Simulation summary

Calculations on the aqueous HF + H3PO4 etch step that breaks the Si-O bond of the SiO2 model cluster Si(OH)F2-OSiH3 (explicit solvation by 3 extra waters, 1 molar etchant in preassociated form, associative channel) with ωB97M-V/SMD//B3LYP-D4 (remark: this method missed its lab check) yield an electronic energy of the second intermediate relative to the separated reactants (adduct) of -35.7 kJ/mol.